First-principles data

Crystal & System & Method & Remark & Vacancy-mechanism activation energy referenced to Ni self-diffusion, ΔE_m − E_b with E_b positive for attraction [eV] \\
\hline
amorphous Ni₆₀Nb₄₀ with one Ni atom replaced by P & site average & DFT (r2SCAN) & this method missed its lab check; a learned potential made the glass; some hops differ from the host atom's; only 2 sites gave a value; sites were chosen for an easy hop of the host's atom & -0.29 \\